| compound | space group | theory | direct absorption edge (α = 1 μm⁻¹) [eV] | theoretical energy difference ΔE (absorption onset minus band gap) [eV] | direct absorption edge (α = 10 μm⁻¹) [eV] | 589 nm absorption coefficient due to k-conserving transitions [per μm] | η_max of an ideal 0.5 μm thick solar cell (direct transitions only) [%] |
|---|---|---|---|---|---|---|---|
| Ga4B6O15 | R3, #146 | r2SCAN shifted to the HSE06 gap | 6.97 | 0.35 | 8.12 | 0.00 | 0.0 |
| Ta6Ba3Si4O26 | P-62m, #189 | r2SCAN shifted to the HSE06 gap | 5.15 | 0.49 | 5.42 | 0.00 | 0.0 |
| Cs2CoBr2F2 | C2/m | r2SCAN+U+rVV10 shifted to the HSE06 gap | 5.26 | 0.54 | 5.88 | 0.00 | 0.0 |
| BiLaO2Se | P21/m, #11 | r2SCAN shifted to the HSE06 gap with spin–orbit coupling | 2.88 | 0.18 | 3.05 | 0.00 | 5.7 |
| Mo3Rb2O10 | C2/c, #15 | r2SCAN shifted to the HSE06 gap | 4.99 | 0.08 | 5.14 | 0.00 | 0.0 |
| GaScRb2Br6 | R-3, #148 | r2SCAN+rVV10 shifted to the HSE06 gap | 3.36 | 0.01 | 3.56 | 0.00 | 1.9 |
| C7H13Cl2Mo2NO6 | P-1, #2 | r2SCAN+rVV10 shifted to the HSE06 gap | 3.38 | 0.05 | 3.87 | 0.00 | 1.7 |
| NpNaK2F6 | P21/c, #14 | r2SCAN shifted to the HSE06 gap | 4.43 | 1.56 | 4.87 | 0.00 | 0.9 |
| LiTi2(PO4)3 | R-3c | r2SCAN shifted to the HSE06 gap | 4.59 | 0.27 | 4.74 | 0.00 | 0.0 |
| HfLi2Br6 | P-31m, #162 | r2SCAN+rVV10 shifted to the HSE06 gap | 4.45 | 0.11 | 4.61 | 0.00 | 0.0 |
| MnAgKI4 | I-4, #82 | r2SCAN+U+rVV10 shifted to the HSE06 gap | 3.76 | 0.15 | 4.22 | 0.00 | 0.4 |
| BiGa2S4 | P4/nnc | r2SCAN shifted to the HSE06 gap | 3.44 | 0.14 | 3.46 | 0.00 | 1.5 |
| Cu2FeO5B ludwigite | - | r2SCAN+U shifted to the HSE06 gap | 3.30 | 0.14 | 3.58 | 0.00 | 2.2 |
| TeO2 | Pnma, #62 | r2SCAN+rVV10 shifted to the HSE06 gap | 4.56 | 0.31 | 4.81 | 0.00 | 0.0 |
| NaTl2YF6 | C2/m | r2SCAN shifted to the HSE06 gap | 5.50 | 0.03 | 5.79 | 0.00 | 0.0 |
| C4H4Br2CuN8O6 | P21/c, #14 | r2SCAN+rVV10 shifted to the HSE06 gap | 3.68 | 0.02 | 5.20 | 0.00 | 0.5 |
| P4ON6 | Pnnm, #58 | r2SCAN shifted to the HSE06 gap | 6.34 | 0.32 | 6.42 | 0.00 | 0.0 |
| GdCsO2 | P63/mmc, #194 | r2SCAN shifted to the HSE06 gap | 4.41 | 0.21 | 5.42 | 0.00 | 0.0 |
| TlCsSiSe2S | C2/m, #12 | r2SCAN+rVV10 shifted to the HSE06 gap | 3.26 | 0.19 | 3.44 | 0.00 | 2.3 |
| K3LuB2O6 | Pnnm, #58 | r2SCAN shifted to the HSE06 gap | 5.88 | 0.97 | 7.48 | 0.00 | 0.0 |
| ScRbO2 | R-3m, #166 | r2SCAN shifted to the HSE06 gap | 5.33 | 0.41 | 5.73 | 0.00 | 0.0 |
| C10H17Cl5ORuS2 | P-1, #2 | r2SCAN+rVV10 shifted to the HSE06 gap | 4.33 | 0.22 | 5.35 | 0.00 | 0.0 |
| K4Mo3O7(O2)4·2H2O | P-1, #2 | r2SCAN shifted to the HSE06 gap | 4.09 | 0.05 | 4.25 | 0.00 | 0.0 |
| CoCaRbBr5 | C2/c, #15 | r2SCAN+U+rVV10 shifted to the HSE06 gap | 4.41 | 0.02 | 4.55 | 0.00 | 0.0 |